| formula | space group | case | measured | functional | result |
|---|---|---|---|---|---|
| TiVCo2Si2 | No. 31 | (001) in-plane biaxial strain of -0.75% | - | PBE | DOS within ~0.4 eV of EF 0.802 states/eV per atom; E_strained − E_unstrained 1.482 meV atom⁻¹; average in-plane stress (σxx + σyy)/2 (tensile > 0) -2.597 GPa |
| MnTe (manganese telluride) | No. 63 | uniaxially strained by +2.4% along [010] | unstrained MnTe (NiAs type, P63/mmc): ordered moment 5 μB (for Mn) | PBEsol | DOS within ~0.4 eV of EF 0.682 states/eV per atom; maximum spin magnetic moment on a single atom 3.393 μB; E_strained − E_unstrained 2.227 meV atom⁻¹; uniaxial normal stress (compression negative) 1.692 GPa |